LAK predicts that zirconium tungsten nitride (ZrWN2) (P-6, No. 174) (-1.5% (10-10) biaxial strain) has an average volume per atom of 11.8 A^3/atom.
SevenNet-l3i5 (machine-learned potential) predicts that SnCSi6 (P-42m, No. 111) (-1.5% (001) biaxial strain) has an average volume per atom of 18.8 A^3/atom.